Simulation summary

At the PBEsol+DMFT level, monoclinic LaCoAl (C2/m) shows a largest lasting magnetic moment of any d shell in the paramagnetic regime of 0.168 μ_B, an instantaneous d-shell moment (maximum over sites) of 1.403 μ_B and a quasiparticle mass enhancement of 1.242.
According to PBEsol+DMFT, monoclinic CoB2O4 (C2/c) (remark: not the ground state) has a largest lasting magnetic moment of any d shell in the paramagnetic regime of 2.874 μ_B and an instantaneous d-shell moment (maximum over sites) of 2.896 μ_B.
At the PBEsol+DMFT level, cobalt on the nickel site (Co_Ni) in orthorhombic Na2NiO2 (Cmc2_1) (1 in every 6 substituted) shows a largest lasting magnetic moment of any d shell in the paramagnetic regime of 2.864 μ_B and an instantaneous d-shell moment (maximum over sites) of 2.909 μ_B.
According to PBEsol+DMFT, a neutral nitrogen vacancy (V_N) in cubic PtNiC6N6 (Fm-3m) (28-site supercell) has a largest lasting magnetic moment of any d shell in the paramagnetic regime of 1.804 μ_B and an instantaneous d-shell moment (maximum over sites) of 1.879 μ_B.
According to PBEsol+DMFT, monoclinic Ti2IrO5 (C2/m) has a largest lasting magnetic moment of any d shell in the paramagnetic regime of 0.651 μ_B and an instantaneous d-shell moment (maximum over sites) of 1.362 μ_B.
According to PBEsol+DMFT, manganese on the cobalt site (Mn_Co) in cubic CoV (Pm-3m) (1 in every 16 substituted) has a largest lasting magnetic moment of any d shell in the paramagnetic regime of 0.902 μ_B and an instantaneous d-shell moment (maximum over sites) of 1.984 μ_B.
At the PBEsol+DMFT level, a neutral strontium-on-barium antisite defect (Sr_Ba) in cubic BaSrCoWO6 (F-43m) (40-site supercell) (remark: not the ground state) shows a largest lasting magnetic moment of any d shell in the paramagnetic regime of 2.844 μ_B and an instantaneous d-shell moment (maximum over sites) of 2.879 μ_B.
According to PBEsol+DMFT, MnHfF6 (Fm-3m) has a largest lasting magnetic moment of any d shell in the paramagnetic regime of 4.915 μ_B and an instantaneous d-shell moment (maximum over sites) of 4.923 μ_B.
At the PBEsol+DMFT level, ScMnGe (I4/mmm) shows a largest lasting magnetic moment of any d shell in the paramagnetic regime of 3.314 μ_B and an instantaneous d-shell moment (maximum over sites) of 3.527 μ_B.
At the PBEsol+DMFT level, monoclinic KCr5Se8 (C2/m) shows a largest lasting magnetic moment of any d shell in the paramagnetic regime of 3.205 μ_B and an instantaneous d-shell moment (maximum over sites) of 3.414 μ_B.
At the PBEsol+DMFT level, tetragonal MgNi2Ga (P4/mmm) shows a largest lasting magnetic moment of any d shell in the paramagnetic regime of 0.067 μ_B, an instantaneous d-shell moment (maximum over sites) of 0.918 μ_B and a quasiparticle mass enhancement of 1.247.
According to PBEsol+DMFT, tetragonal Ti2Pt2AlSb (I-42d) has a largest lasting magnetic moment of any d shell in the paramagnetic regime of 0.000 μ_B and an instantaneous d-shell moment (maximum over sites) of 1.591 μ_B.
According to PBEsol+DMFT, iron on the germanium site (Fe_Ge) in chalcopyrite CdGeP2 (I-42d) (1 in every 8 substituted) has a largest lasting magnetic moment of any d shell in the paramagnetic regime of 0.306 μ_B and an instantaneous d-shell moment (maximum over sites) of 1.628 μ_B.
At the PBEsol+DMFT level, a neutral lanthanum-on-iron antisite defect (La_Fe) in rhombohedral La2Ru3Fe (R-3m) (24-site supercell) shows a largest lasting magnetic moment of any d shell in the paramagnetic regime of 1.903 μ_B and an instantaneous d-shell moment (maximum over sites) of 2.431 μ_B.
At the PBEsol+DMFT level, copper on the iron site (Cu_Fe) in tetragonal FeRhNi2 (P4/mmm) (dopant: Cu, 25%) shows a largest lasting magnetic moment of any d shell in the paramagnetic regime of 2.448 μ_B and an instantaneous d-shell moment (maximum over sites) of 2.728 μ_B.
At the PBEsol+DMFT level, tetragonal SrMnSb2(1 0 0) (P4/nmm) (film 4.4 angstroms in thickness) (remark: not the ground state) shows a largest lasting magnetic moment of any d shell in the paramagnetic regime of 3.709 μ_B and an instantaneous d-shell moment (maximum over sites) of 3.817 μ_B.